Crystal & Space group & Case & Functional & Remark & Result \\
\hline
amorphous In-Ga-Zn-O (In:Ga:Zn = 2:3:1) & - & O atom (of a hydroxyl; neighbours Ga at 1.88 Å (which has 4 O), In at 2.15 Å (6 O); H at 0.975 Å; 0.98 Å from the defect) at interstitial H (charge +1; as a hydroxyl; nearest metals Ga at 2.4 Å, Ga at 2.6 Å, In at 2.7 Å, Ga at 2.8 Å and Ga at 3.0 Å) & r²SCAN with a full core hole & such values missed their lab check; a learned potential made the glass & defect-induced shift of the same atom's O K-edge onset 1.93 eV; shift in the center of gravity of the O K-edge absorption relative to the same atom without the defect 0.85 eV \\
w-AlN & - & Sr_{Al}, overall spin moment 3 μB when the defect charge is +2, 2 μB when it is +1, metastable arrangement when it is +1 & HISS & the spin is unsure; such barriers missed their lab check, and real ones can be far lower & classical activation energy for hole capture at charge +1, from the CC diagram 0.01 eV; Marcus activation energy for hole capture by the defect in charge state +1 0.01 eV \\
H-covered InN(0001) surface & - & reaction Al(CH3)3(g) + H* → Al(CH3)2* + CH4(g) (exchange with a surface group; the molecule's C atom bonds to the surface group's H atom, and the rest of the molecule stays on the surface) at a surface In atom, 75% H coverage of the top-layer atoms, lateral cell area 1.30 nm² & r²SCAN+rVV10 & not checked against measurements; a carrier lies partly on the slab's underside & binding energy before reaction (negative if bound) -1.21 eV \\
gaseous SiPh(OMe)2 & - & name: dimethoxo(phenyl)silicon & G0W0@ωB97X-D3(BJ)//ωB97X-D3(BJ) & not checked against measurements & ionisation energy of occupied level 7, counted from the highest, degenerate levels grouped 11.4 eV; ionisation energy of occupied level 8, counted from the highest, degenerate levels grouped 11.7 eV; ionisation energy of occupied level 9, counted from the highest, degenerate levels grouped 11.7 eV; ionisation energy of occupied level 10, counted from the highest, degenerate levels grouped 12.0 eV; ionisation energy of occupied level 11, counted from the highest, degenerate levels grouped 12.1 eV; ionisation energy of occupied level 12, counted from the highest, degenerate levels grouped 12.4 eV \\
amorphous In-Ga-Zn oxide (In:Ga:Zn = 3:1:2) & - & O atom (bonded to 2 In and 1 Ga; 2.58 Å from the defect) at an O vacancy with one H 4.4 Å away (charge -1; as H on metal; the missing O was bonded to 3 In; the metals nearest to the vacant site are In at 1.5 Å, In at 2.2 Å, Ga at 2.5 Å, In at 2.7 Å and In at 3.5 Å) & HSE06 on r²SCAN geometries & such values missed their lab check; a learned potential made the glass; it may ionize in a larger cell; metals trap two of the electrons, and in HSE06 such forms are almost never as stable as charge +1; includes a lasting rearrangement of the glass & NQCC C_Q for ¹⁷O 6.47 MHz \\
aqueous-phase oxidation of Si(GeH3)(OH)F-GeH3 (a model cluster for SiGe) with H2O2 at the Si-Ge bond & - & multistep oxidation in 1 M etchant with 3 extra explicit solvent waters & ωB97M-V/C-PCM//B3LYP-D4 & this method missed its lab check & Gibbs free energy of the reactant complex relative to the separated reactants at 25 °C 32.5 kJ/mol; Gibbs free energy of the intermediate (adduct) relative to the separated reactants at 25 °C 55.3 kJ/mol; free energy of the second transition state (formation of the Ge-O bond, cleavage of the Si-Ge and O-O bonds and hydrogen transfer) with respect to the isolated reactants at 25 °C 84.0 kJ/mol; ΔG(separated reactants → product complex) at 25 °C -447.3 kJ/mol \\
ZrSi2 & No. 63 & S bound to the Si vacancy, lowest in energy of the symmetry-distinct Si sites, S coordination: 8 Si + 4 Zr & r²SCAN & not checked against measurements; includes the vacancy's move to another kind of site & binding energy of interstitial sulfur to the vacancy excluding ZPE (positive for attraction) 3.66 eV; interstitial S–vacancy binding energy including zero-point energy (positive = attractive) 3.67 eV \\
N at the O site near the Al0.25Ga0.75N(0001) interface with Al2O3 on top & - & depth 1.0 Å in the amorphous Al2O3 from interface 1 (Ga-polar (0001) Al0.25Ga0.75N/a-Al2O3), site with 2 Al and 1 Ga neighbours & HISS & one site in one model; a nearby site is lower; a lower state of another sort isn't counted; includes a wider rearrangement of the stack; not converged with the cell's size; the same calculation in HSE06 missed its lab check & spacing of the (q/q−1) and (q+1/q) charge transition levels, U_eff = ε(q/q−1) − ε(q+1/q), at q = +3 0.24 eV; spacing of the (q/q−1) and (q+1/q) charge transition levels, U_eff = ε(q/q−1) − ε(q+1/q), at q = +2 0.97 eV \\
diamond cubic Si & Fd-3m & Se on Si's site next to interstitial H, charge 0, spin 1/2, about C3v symmetry, nucleus: Se with 3 Si at 2.45 Å, part of the defect, 2.45 Å from the atom with the most spin & DD-PBE0 on HSE06 geometries & the cell is far too small for this state; the isotropic part lacks core polarization & selenium-77 isotropic hfcc 777 MHz; ⁷⁷Se dipolar hyperfine constant T (A∥ = A_iso + 2T) 16.5 MHz \\
MoP & P-6m2 & B trapped at a vacancy of Mo, B next to 3 P and 3 Mo, including the vacancy's formation, B taken from α-rhombohedral B, removed Mo referred to the pure element & RPBE on rescaled r²SCAN geometries & not checked against measurements & solution energy without ZPE correction 3.69 eV \\
an adlayer of CN on Al/Cu-terminated θ-CuAl2(101) & - & 1.41 nm² cell & optB88-vdW//rev-vdW-DF2 & not checked against measurements; the surface itself rearranges & average formation energy ΔE_form per adsorbed species at 4.3 adsorbates/nm², with gaseous CH4, NH3 and H2 as references 2.14 eV \\
gas-phase conversion of IrH(CO)4 to IrI(CO)4 via protonolysis by HI with release of H2 & - & - & PBE0-D3(BJ)//ωB97X-D3(BJ) & the same calculation in ωB97M-V missed its lab check on transition metals' reaction enthalpies & ΔHr(T = 298 K) -25.5 kJ/mol \\